DFT results

crystal & space group & case & method & remark & result \\
\hline
amorphous In-Zn mixed oxide with a molar In-to-Zn ratio of 1:1 & - & O atom (of a hydroxyl; neighbours Zn at 2.13 Å (which has 4 O), In at 2.19 Å (6 O), In at 2.20 Å (6 O); H at 1.010 Å; 1.01 Å from the defect) at interstitial H (charge +1; as a hydroxyl; nearest metals Zn at 2.4 Å, Zn at 2.6 Å, In at 2.6 Å, In at 2.8 Å and In at 3.0 Å) & LAK on r2SCAN geometries & such values missed their lab check; a learned potential made the glass; the sign means little, as η is near 1 & ¹⁷O quadrupolar coupling constant C_Q 3.99 MHz; electric-field-gradient (EFG) asymmetry η 0.96 \\
gaseous Ir(Me-amd)(CO)2 & - & 10 Pa in 100 Pa of N2, Me-amd: N,N'-dimethylacetamidinate & unimolecular rate theory on PBE0-D3(BJ) & the same calculation in ωB97M-V missed its lab check on main-group rates & common logarithm of the upper bound to the total one-step unimolecular thermal decomposition rate in s⁻¹ at 100 °C -22.8; common logarithm of the upper bound to the total one-step unimolecular thermal decomposition rate in s⁻¹ at 200 °C -14.2; common logarithm of the upper bound to the total one-step unimolecular thermal decomposition rate in s⁻¹ at 300 °C -8.5; common logarithm of the upper bound to the total one-step unimolecular thermal decomposition rate in s⁻¹ at 400 °C -4.5; T(k_tot,upper = 0.01 s⁻¹) for one-step unimolecular decomposition 485 °C \\
Cu(111) (clean surface) & - & ordered monolayer of the phosphonic acid C12H24F3O3P (R-PO(OH)2 → RPO3H* + ½ H2, R = 12,12,12-trifluorododecyl), 4.55 molecules/nm², 1 per cell & rev-vdW-DF2 & this kind of calculation missed its lab check & d_SAM (top uncoated-surface atom to top adsorbate atom, excl. H) 16.5 Å \\
amorphous HfO2 with 6.7 OH/nm² & - & reaction O-H* + HfCp2Cl2 → O-Hf(C5H5)Cl2* + CpH (HfCp2Cl2 = dichlorobis(cyclopentadienyl)hafnium) at a full inhibitor layer of acetylacetone (enol) (bound by Hacac + OH* → C5H7O2* + H2O; 3.3 per nm²), less one molecule per cell,, lateral cell area: 1.19 nm² & optB88-vdW//r2SCAN+rVV10 & not checked against measurements; one patch of a glass that a learned potential made & reaction energy to the adsorbed products, relative to the separated reactants 0.27 eV; reaction energy from the separated reactants to the separated products 0.07 eV \\
In2O3 with an amorphous structure & - & O atom (of a hydroxyl; neighbours In at 2.18 Å (which has 5 O), In at 2.19 Å (5 O), In at 2.29 Å (7 O); H at 1.001 Å; 1.0 Å from the defect) at interstitial H (charge +1; as a hydroxyl; nearest metals In at 2.5 Å, In at 2.5 Å, In at 2.7 Å, In at 2.8 Å and In at 2.9 Å) & r2SCAN with half a core hole & such values missed their lab check; a learned potential made the glass & ΔE_onset (O K-edge XAS, relative to the same atom without the defect) 2.27 eV; O K-edge absorption centroid shift relative to the same atom without the defect 1.75 eV \\
Y3Cu4Ge4 & Immm & r2SCAN-relaxed structure, a < b < c & LAK & - & ballistic-limit conductance per cross-sectional area, current crossing the (111) plane 0.282 ×10¹⁵ S/m² \\
the reaction CH3CH2C* → CH3CHC* + H* on Al/Sc-terminated Al3Sc(111) & - & - & harmonic transition-state theory on RPBE//rev-vdW-DF2 & - & log₁₀ of the forward rate constant kf (s⁻¹) at 200 °C 8.7; log₁₀ of the forward rate constant kf (s⁻¹) at 300 °C 9.5; log₁₀ of the forward rate constant kf (s⁻¹) at 400 °C 10.1; log10(k_rev/s⁻¹) at 300 °C, per site at unit coverages 5.3 \\
amorphous In-Zn mixed oxide with a molar In-to-Zn ratio of 5:1 & - & O atom (bonded to 3 In; 2.99 Å from the defect) at interstitial H (charge -1; as H on metal; nearest metals In at 1.9 Å, In at 1.9 Å, Zn at 2.8 Å, Zn at 2.9 Å and In at 3.1 Å) & LAK on r2SCAN geometries & such values missed their lab check; a learned potential made the glass; usually not the lowest form at this charge; includes a lasting rearrangement of the glass & ¹⁷O quadrupolar coupling constant C_Q 5.22 MHz \\
gas-phase reaction BiEt2 → BiEt + Et & - & - & a collision-limit estimate on r2SCAN-D4//PBE0-D3(BJ) & not checked against measurements & maximum possible log10 k∞ at 200 °C, k∞ in s⁻¹ 4.6; maximum possible log10 k∞ at 300 °C, k∞ in s⁻¹ 7.2; maximum possible log10 k∞ at 400 °C, k∞ in s⁻¹ 9.0 \\
one Ni adatom on free-standing monolayer 1H-MoS2 with two S vacancies, one per face at the closest possible separation, under 6% biaxial tensile strain & - & - & RPBE on r2SCAN+rVV10 geometries & not checked against measurements; the saddle is unconfirmed; a lower path may be missing; leaving the opening costs more & out-of-plane migration barrier through the layer from the landing site 0.01 eV \\
reaction 3 MoBr4(g) + 7/2 SiH2I2(g) → Mo3Si(s) + 5/2 SiBr2(g) + 7 HBr(g) + 7 I(g) & - & - & ωB97M-V with measured sublimation enthalpies and rev-vdW-DF2's formation energy of the solid & this method missed its lab check & enthalpy of reaction at 298 K 9.15 eV \\
a-InGaZnO (In:Ga:Zn = 2:3:1) & - & Zn atom (bonded to 4 O; 3.45 Å from the defect) at an O vacancy (charge +2; the missing O was bonded to 2 Ga and 1 Zn; nearest metals Zn at 1.6 Å, Ga at 2.4 Å, Ga at 2.7 Å, Zn at 3.5 Å and Ga at 3.5 Å) & DFT (r2SCAN) & such values missed their lab check; a learned potential made the glass; the sign means little, as η is near 1 & C_Q(⁶⁷Zn) 22.3 MHz; electric-field-gradient (EFG) asymmetry η 0.90 \\